DFT results

Within GGA-PBE, TiSi in Cmmm (+1.5% isotropic strain within the (001) plane) is found to have an average volume per atom of 14.9 Å³ per atom.
In the lab, HgO (Pnma) shows a band gap of 2.19 eV (photoconductivity). Within PBE+D4, cinnabar-type HgO in P3₁21 is found to have a calculated band gap of 1.19 eV.